## Al2Ge2S7 [Pmn21]
r2SCAN with the gap of HSE06, with independent particles results
imaginary part of the film's refractive index at 193 nm: 1.07
n_film(193 nm): 2.80

## In4HgTe3 [P2/c]
r2SCAN+rVV10, with independent particles results
imaginary part of the film's refractive index at 193 nm: 1.76
n_film(193 nm): 0.92

## IrB [P-6m2]
r2SCAN, with independent particles results
imaginary part of the film's refractive index at 193 nm: 1.81
n_film(193 nm): 2.25
absorber thickness for OD = 3 at λ = 193 nm: 58 nm

## orthorhombic GaLiS2
r2SCAN with the gap of HSE06, with independent particles results
imaginary part of the film's refractive index at 193 nm: 1.15
n_film(193 nm): 2.83

## KTi2SbO6 [P-3]
r2SCAN with the gap of HSE06, with independent particles results
imaginary part of the film's refractive index at 193 nm: 1.31
n_film(193 nm): 2.11

## Ta4HfAs5 [I41]
r2SCAN, with independent particles results
imaginary part of the film's refractive index at 193 nm: 2.66
n_film(193 nm): 2.36
absorber thickness for OD = 3 at λ = 193 nm: 39 nm

## wurtzite-derived Mg2SbN3 [Cmc21]
r2SCAN+rVV10 with the gap of HSE06, with independent particles results
imaginary part of the film's refractive index at 193 nm: 0.77
n_film(193 nm): 2.64

## PrHg6 [P4/mmm]
r2SCAN, with independent particles results
imaginary part of the film's refractive index at 193 nm: 1.38
n_film(193 nm): 0.81
absorber thickness for OD = 3 at λ = 193 nm: 83 nm

## BiKO2 [C2/c]
r2SCAN+rVV10 with the gap of HSE06, with independent particles results
imaginary part of the film's refractive index at 193 nm: 1.27
n_film(193 nm): 2.10

## La2HPO2 [Cmcm]
r2SCAN+D4 with the gap of HSE06, with independent particles results
imaginary part of the film's refractive index at 193 nm: 1.18
n_film(193 nm): 2.56

## double perovskite NbInBa2O6
r2SCAN with the gap of HSE06, with independent particles results
imaginary part of the film's refractive index at 193 nm: 1.05
n_film(193 nm): 2.75

## Ir2BaSi2 [P21/c]
r2SCAN, with independent particles results
imaginary part of the film's refractive index at 193 nm: 1.66
n_film(193 nm): 1.94
absorber thickness for OD = 3 at λ = 193 nm: 64 nm

## wolframite-type MoNiO4 [P2/c]
r2SCAN+U with the gap of HSE06, with independent particles results
imaginary part of the film's refractive index at 193 nm: 1.30
n_film(193 nm): 1.83

## ordered In0.8Ga0.2N [Cmc21]
r2SCAN with the gap of HSE06, with independent particles results
imaginary part of the film's refractive index at 193 nm: 1.23
n_film(193 nm): 2.28

## HfTa2Sb [P42/mmc]
r2SCAN+rVV10, with independent particles results
imaginary part of the film's refractive index at 193 nm: 2.17
n_film(193 nm): 1.89
absorber thickness for OD = 3 at λ = 193 nm: 49 nm

## Nb5SiSb2 [Pnma]
r2SCAN+rVV10, with independent particles results
imaginary part of the film's refractive index at 193 nm: 2.34
n_film(193 nm): 2.03
absorber thickness for OD = 3 at λ = 193 nm: 45 nm